{"compound": "lone Ti ad-atom on Ag(100)", "method": "transition-state theory on RPBE with r2SCAN+rVV10's prefactor", "remark": "the same calculation in r2SCAN+rVV10 missed its lab check on barriers; the prefactor is assumed, and may be tenfold off", "Γ_ex per path for adatom exchange with a surface atom at 25 °C [s⁻¹]": 2.7e+07, "Γ_ex per path for adatom exchange with a surface atom at 100 °C [s⁻¹]": 3e+08, "Γ_ex per path for adatom exchange with a surface atom at 250 °C [s⁻¹]": 4.9e+09, "Γ_ex per path for adatom exchange with a surface atom at 400 °C [s⁻¹]": 2.3e+10}
{"compound": "W self-adatom on W(110) with 25 at.% Ir in the outermost layer", "method": "transition-state theory on PBEsol with r2SCAN+rVV10's prefactor", "remark": "not checked against measurements; the added element's arrangement is assumed; the prefactor is assumed, and may be tenfold off", "Γ_ex per path for adatom exchange with a surface atom at 25 °C [s⁻¹]": 9e-20, "Γ_ex per path for adatom exchange with a surface atom at 100 °C [s⁻¹]": 1.9e-13, "Γ_ex per path for adatom exchange with a surface atom at 250 °C [s⁻¹]": 3.1e-06, "Γ_ex per path for adatom exchange with a surface atom at 400 °C [s⁻¹]": 0.031}
{"compound": "one Ti adatom on the Au(111) surface biaxially compressed by 1.5%", "method": "transition-state theory on r2SCAN+rVV10", "remark": "not checked against measurements; the adatom is metastable, as it's lower once it enters or rearranges the surface; the prefactor is assumed, and may be tenfold off", "Γ_ex per path for adatom exchange with a surface atom at 25 °C [s⁻¹]": 2e+06, "Γ_ex per path for adatom exchange with a surface atom at 100 °C [s⁻¹]": 3.4e+07, "Γ_ex per path for adatom exchange with a surface atom at 250 °C [s⁻¹]": 8.6e+08, "Γ_ex per path for adatom exchange with a surface atom at 400 °C [s⁻¹]": 5.2e+09}
{"compound": "single Ta atom adsorbed on the Cu(100) surface at a biaxial tensile strain of 3%", "method": "transition-state theory on PBEsol with r2SCAN+rVV10's prefactor", "remark": "not checked against measurements; the adatom is metastable, as it's lower once it enters or rearranges the surface; functionals disagree on its spin; the prefactor is assumed, and may be tenfold off", "Γ_ex per path for adatom exchange with a surface atom at 25 °C [s⁻¹]": 4.9e+08, "Γ_ex per path for adatom exchange with a surface atom at 100 °C [s⁻¹]": 2.7e+09, "Γ_ex per path for adatom exchange with a surface atom at 250 °C [s⁻¹]": 1.9e+10, "Γ_ex per path for adatom exchange with a surface atom at 400 °C [s⁻¹]": 5.5e+10}